DFT results

[GFN1-xTB (tight binding)] Pt7Pb (Fm-3m) (remark: without LO-TO splitting): ω_max(Γ) = 153 cm-1